Computed values

When the complex formed by substitutional Mn on the Ga site and substitutional Mg on the Ga site in GaN (gallium nitride) (charge 0, spin 3/2, about Cs symmetry, nucleus: Ga with 4 N at 1.93 to 2.01 Å, 3.18 Å from the atom with the most spin) is calculated with DD-PBE0 on HSE06 geometries, the C_Q(⁶⁹Ga) is 18.7 MHz and the spin density integrated over the atom's Voronoi cell is 0.005 electrons.